When MgS$_2$ in C2/m, No. 12 is calculated with PBEsol, the mean distance d$_{avg}$ of the 8 nearest atoms from the Mg site is 2.915 Å.